With B3LYP-D4/C-PCM with no outer waters, we obtain for [Ce(C2H5NO2)(OH)(H2O)5]³⁺ dissolved in water (distorted dodecahedral, singlet, ligand bound by 2 carboxyl O, protonated at amine N; ligand, in any protonation state: glycinate) an internuclear distance between the most positively charged H and the O bonded to it of 0.971 Å, an E_ZPE of 560.4 kJ/mol and a coordination number of Ce of 8.
With B3LYP-D4/C-PCM with no outer waters, we obtain for [Pb(OH)2(H2O)2] in aqueous solution (distorted seesaw, singlet) an internuclear distance between the most positively charged H and the O bonded to it of 0.971 Å, an E_ZPE of 182.4 kJ/mol and a coordination number of Pb of 4.
Calculations on [NbO(C6H5O2)(OH)2(H2O)] in aqueous solution (distorted octahedral, singlet, ligand bound by 1 phenolic O and 1 phenolic OH, protonated at coordinated phenolic O; ligand, in any protonation state: catecholate) with B3LYP-D4/C-PCM with no outer waters yield an internuclear distance between the most positively charged H and the O bonded to it of 0.971 Å, an E_ZPE of 398.5 kJ/mol and a coordination number of Nb of 6.
Calculations on [Pb(C2H6O7P2)(H2O)3] in aqueous solution (roughly square pyramidal, singlet, ligand bound by 2 phosphoryl O, protonated at alcohol O and phosphoryl O ×2; ligand, in any protonation state: 1-hydroxyethane-1,1-diphosphonate) with B3LYP-D4/C-PCM with no outer waters yield an internuclear distance between the most positively charged H and the O bonded to it of 0.973 Å, an E_ZPE of 471.4 kJ/mol and a coordination number of Pb of 5.
With B3LYP-D4/C-PCM with no outer waters, we obtain for the [Y(C2H4NO2)(H2O)6]²⁺ complex in water (dodecahedral, singlet, ligand bound by 1 amine N and 1 carboxyl O; ligand, in any protonation state: glycinate) an internuclear distance between the most positively charged H and the O bonded to it of 0.970 Å, an E_ZPE of 561.2 kJ/mol and a coordination number of Y of 8.
With B3LYP-D4/C-PCM with no outer waters, we obtain for aqueous [Ga(OH)2(H2O)4]⁺ (octahedral, singlet) an internuclear distance between the most positively charged H and the O bonded to it of 0.972 Å, an E_ZPE of 327.6 kJ/mol and a coordination number of Ga of 6.
With B3LYP-D4/C-PCM with no outer waters, we obtain for [Fe(C4H5NO4)(H2O)3]+ in water (octahedral, sextet, ligand bound by 1 amine N and 2 carboxyl O; ligand, in any protonation state: iminodiacetate) an internuclear distance between the most positively charged H and the O bonded to it of 0.973 Å, an E_ZPE of 460.2 kJ/mol and a coordination number of Fe of 6.
With B3LYP-D4/C-PCM with no outer waters, we obtain for [Ni(C6H5O7)(OH)(H2O)2]2− in water (octahedral, triplet, ligand bound by 1 alcohol OH and 2 carboxyl O, protonated at coordinated alcohol O; ligand, in any protonation state: citrate) an internuclear distance between the most positively charged H and the O bonded to it of 0.971 Å, an E_ZPE of 468.2 kJ/mol and a coordination number of Ni of 6.
With B3LYP-D4/C-PCM with no outer waters, we obtain for [W(OH)5(H2O)]− in water (distorted octahedral, triplet) an internuclear distance between the most positively charged H and the O bonded to it of 0.972 Å, an E_ZPE of 231.5 kJ/mol and a coordination number of W of 6.
With B3LYP-D4/C-PCM with no outer waters, we obtain for [BaF(H2O)7]+ in water (distorted dodecahedral, singlet) an internuclear distance between the most positively charged H and the O bonded to it of 0.970 Å, an E_ZPE of 421.4 kJ/mol and a coordination number of Ba of 8.
Calculations on aqueous [Zr(OH)6]²⁻ (octahedral, singlet) with B3LYP-D4/C-PCM with no outer waters yield an internuclear distance between the most positively charged H and the O bonded to it of 0.967 Å, an E_ZPE of 187.1 kJ/mol, a harmonic Zr–ligand symmetric stretching frequency of 535 1/cm and a coordination number of Zr of 6.
Calculations on [In(C4H4O5)(H2O)3]+ in water (octahedral, singlet, ligand bound by 1 alcohol OH and 2 carboxyl O, protonated at coordinated alcohol O; ligand, in any protonation state: L-malate) with B3LYP-D4/C-PCM with no outer waters yield an internuclear distance between the most positively charged H and the O bonded to it of 0.974 Å, an E_ZPE of 425.3 kJ/mol and a coordination number of In of 6.
Calculations on [B(H3SiO4)(OH)2] in aqueous solution (trigonal planar, singlet, ligand bound by 1 O, protonated at O ×3; ligand, in any protonation state: silicate) with B3LYP-D4/C-PCM with no outer waters yield an internuclear distance between the most positively charged H and the O bonded to it of 0.969 Å, an E_ZPE of 213.3 kJ/mol and a coordination number of B of 3.
Calculations on aqueous [Bi(OH)2(H2O)4]⁺ (roughly octahedral, singlet) with B3LYP-D4/C-PCM with no outer waters yield an internuclear distance between the most positively charged H and the O bonded to it of 0.972 Å, an E_ZPE of 312.6 kJ/mol and a coordination number of Bi of 6.
With B3LYP-D4/C-PCM with no outer waters, we obtain for aqueous [In(C2H4NO2)2(H2O)2]⁺ (octahedral, singlet, ligand bound by 2 amine N and 2 carboxyl O; ligand, in any protonation state: glycinate) an internuclear distance between the most positively charged H and the O bonded to it of 0.973 Å, an E_ZPE of 498.4 kJ/mol and a coordination number of In of 6.
With B3LYP-D4/C-PCM with no outer waters, we obtain for [La(C6H4O2)(H2O)7]+ in water (capped square antiprismatic, singlet, ligand bound by 2 phenolic O; ligand, in any protonation state: catecholate) an internuclear distance between the most positively charged H and the O bonded to it of 0.970 Å, an E_ZPE of 659.1 kJ/mol and a coordination number of La of 9.